We ran the study of adsorption in HSE06 (starting from r²SCAN's structures) on the (001) surface plane of BiNiHf in Pmma and found that its HSE06 adsorption energy of H is 0.501 eV, its ΔE_ads(CO) at the HSE06 level is -0.01 eV and its HSE06 adsorption energy of H relative to that of CO is 0.51 eV.
When the (101) surface plane of Sc4N3 in C2/m is calculated with the study of adsorption in HSE06 (starting from r²SCAN's structures), the HSE06 adsorption energy of H is -0.64 eV.
We ran the study of adsorption in HSE06 (starting from r²SCAN's structures) on the (010) surface plane of Nb4TaB6 in Cmmm (remark: on one of two sides that nearly tie) and found that its HSE06 adsorption energy of H is -1.26 eV.
We ran the study of adsorption in HSE06 (starting from r²SCAN's structures) on the (10-10) surface of 2H-CuAlO2 in P63/mmc and found that its HSE06 adsorption energy of H is 1.14 eV.
We ran the study of adsorption in HSE06 (starting from r²SCAN's structures) on the (10-11) surface plane of AlRh4Si3 in R3 and found that its HSE06 adsorption energy of H is -0.11 eV.
We ran the study of adsorption in HSE06 (starting from r²SCAN's structures) on the (001) surface of BaRuB in P4/nmm and found that its HSE06 adsorption energy of H is -0.704 eV.
When the (103) surface plane of γ-Rh2SrAs2 is calculated with the study of adsorption in HSE06 (starting from r²SCAN's structures), the HSE06 adsorption energy of H is -0.19 eV, the ΔE_ads(CO) at the HSE06 level is -1.366 eV and the HSE06 adsorption energy of H relative to that of CO is 1.17 eV.
We ran the study of adsorption in HSE06 (starting from r²SCAN's structures) on the (010) surface plane of InScS3 in Cmc21 (remark: at this coverage) and found that its HSE06 adsorption energy of H is 1.52 eV.